[r²SCAN] RbCsCl₂F₂ in I4mm: hole mass (in the ab plane) = 3.5 m_e
[r²SCAN] PtGd₂RaO₅ in P4/mbm: hole mass (in the ab plane) = 4.8 m_e, hole mass (along c) = 1.3 m_e
[r²SCAN] WZrMgO₆ in P4₂nm: hole mass (in the ab plane) = 1.9 m_e, hole mass (along c) = 2.5 m_e
[r²SCAN] K₂CuSe₂O₈ in P-1: hole mass (along a) = 4.0 m_e
[r²SCAN] Pb₂Te₂O₇ in Cm: hole mass (at 25° from [10−1]) = 1.7 m_e, hole mass (along b) = 5.3 m_e, hole mass (at 4° from [101]) = 6.0 m_e
[r²SCAN] Pa₂CaBa₃O₉ in P-3m1: hole mass (in the ab plane) = 2.2 m_e, hole mass (along c) = 1.3 m_e
[r²SCAN] MnCs₃O₃ in P-1: hole mass (at 43° from the normal to the ab plane) = 8.4 m_e, hole mass (at 34° from b) = 28 m_e, hole mass (at 26° from a) = 49 m_e
[r²SCAN] CuLaO₃ in Pnma: hole mass (along c) = 0.39 m_e, hole mass (along a) = 0.43 m_e, hole mass (along b) = 4.2 m_e
[r2SCAN+rVV10] Cs2Tl2IrO4 in C2/m: hole mass (at 7° from c) = 0.95 m_e, hole mass (at 7° from the normal to the bc plane) = 3.3 m_e, hole mass (along b) = 4.4 m_e
[r2SCAN+rVV10] Sr₆As₃P in P2₁/c: hole mass (at 14° from c) = 1.7 m_e, hole mass (at 14° from the normal to the bc plane) = 3.0 m_e, hole mass (along b) = 3.4 m_e
[r2SCAN+rVV10] As2S3 in Pnma: hole mass (along b) = 0.71 m_e, hole mass (along c) = 6.1 m_e, hole mass (along a) = 8.5 m_e
[r²SCAN] IrSc₂Sr₃O₉ in P-3m1: hole mass (in the ab plane) = 2.5 m_e, hole mass (along c) = 5.4 m_e
[r2SCAN+rVV10] VAg₂RbS₄ in Ama2: hole mass (along c) = 0.60 m_e, hole mass (along b) = 7.4 m_e, hole mass (along a) = 15 m_e
[r²SCAN] TiHfK₂O₅ in Cmc2₁: hole mass (along a) = 5.8 m_e, hole mass (along c) = 7.0 m_e, hole mass (along b) = 28 m_e
[r2SCAN+rVV10] NH₃SO₃ in Pbca: hole mass (along b) = 12 m_e
[r2SCAN+rVV10] Na4Y3UTe8 in R-3m: hole mass (in the ab plane) = 31 m_e
[r2SCAN+rVV10] C₈H₂₀N₁₄Ni in P-1: hole mass (along [111]) = 1.9 m_e, hole mass (at 12° from [10−1]) = 22 m_e
[r²SCAN] PbFCl-type praseodymium oxide chloride: hole mass (in the ab plane) = 2.0 m_e, hole mass (along c) = 8.5 m_e
[r²SCAN] CuInGeS4 in I-4: hole mass (in the ab plane) = 1.4 m_e, hole mass (along c) = 1.8 m_e
[r²SCAN] HgAu₂Cs₂ in C2/c: hole mass (at 17° from [10−1]) = 0.29 m_e, hole mass (along b) = 0.55 m_e, hole mass (at 2° from [101]) = 1.1 m_e
[r²SCAN] Pb4VO5(BO3) in P21/c: hole mass (at 9° from a) = 2.1 m_e, hole mass (along b) = 5.8 m_e, hole mass (at 9° from the normal to the ab plane) = 6.4 m_e
[r2SCAN+rVV10] Rb5AuO2S in P4/mmm: hole mass (in the ab plane) = 2.0 m_e, hole mass (along c) = 11 m_e
[r2SCAN+rVV10] CdMgBaAs₂ in P3m1: hole mass (in the ab plane) = 0.35 m_e, hole mass (along c) = 0.73 m_e
[r2SCAN+rVV10] Tl₂NaKCl₈ in I-4: hole mass (in the ab plane) = 4.0 m_e
[r²SCAN] MgF₂ (magnesium difluoride) in Imma: hole mass (along a) = 6.1 m_e, hole mass (along b) = 13 m_e, hole mass (along c) = 22 m_e
[r²SCAN] IrBa₂O₅ in Pnma: hole mass (along b) = 1.7 m_e, hole mass (along a) = 10 m_e
[r2SCAN+rVV10] Al₂InLiCl₈ in P-3m1: hole mass (in the ab plane) = 4.7 m_e, hole mass (along c) = 1.8 m_e
[r2SCAN+U] CoBaTe₂O₈ in C2/m: hole mass (at 8° from the normal to the bc plane) = 18 m_e, hole mass (along b) = 43 m_e
[r²SCAN] CdNbO3F in P21/m: hole mass (at 9° from the normal to the ab plane) = 3.5 m_e, hole mass (along b) = 4.6 m_e, hole mass (at 9° from a) = 7.0 m_e
[r²SCAN] CsLaNb2O7 in P4/mmm: hole mass (in the ab plane) = 2.1 m_e
[r2SCAN+rVV10] AuNaCl₆ in C2/m: hole mass (along b) = 1.4 m_e, hole mass (along a) = 3.7 m_e
[r²SCAN] NpCu₂Sr₂S₅ in C2/m: hole mass (along b) = 0.53 m_e, hole mass (at 3° from a) = 2.9 m_e, hole mass (at 3° from the normal to the ab plane) = 4.9 m_e